First-principles data

## HCOOH on the (110) surface of molybdenum precovered with 10.7 CO species per nm², 1.12 nm² cell
rev-vdW-DF2 results
net atoms-in-molecules (AIM) charge of the adsorbate: 0.04 e
work-function difference between the surface with and without the adsorbate: -0.38 eV
maximum harmonic vibrational wavenumber of the adsorbate: 3094 cm^-1

## hydroxylated α-Al2O3(0001), with 15.3 bridging OH per nm², reaction OH* + H2O2 → OOH* + H2O (surface group's replacement), 1.37 nm² cell
HSE06-D3(BJ)//r²SCAN+rVV10 results
remark: not checked against measurements; the product isn't quite the equation's
energy of the separated products relative to the separated reactants: 2.32 eV
E(adsorbed products before desorption) − E(separated reactants): 1.33 eV
volatile by-product desorption energy: 0.99 eV

## Co interstitial in a-GeSe, charge +1, mean over cells
r2SCAN results
remark: a learned potential made the glass; charge or spin leaves the guest in some cells
Bader charge of Co at the start of migration: 0.18 e
total magnetization at the starting point of the migration path: 1 μB
distance from Co to its nearest atom at the start of migration: 2.29 angstrom
lattice strain energy of the amorphous network before the migration jump: 1.45 eV

## bilayer of ZrSSe (Se-Zr-S from the bottom) on ZrSSe (S-Zr-Se from the bottom) in AbC AcB stacking, sites lettered from the bottom, anions in capitals
r²SCAN+rVV10 results
remark: not checked against measurements
energy of the valence band top at the Gamma point measured from the vacuum level above: -6.129 eV
contribution of layer 1 from the bottom to the valence band maximum: 76 %
contribution of layer 2 from the bottom to the valence band maximum: 24 %
E_CBM at M w.r.t. the vacuum above the top surface: -5.136 eV
layer 1 contribution to the CBM (layers counted from the bottom): 1 %
layer 2 contribution to the CBM (layers counted from the bottom): 99 %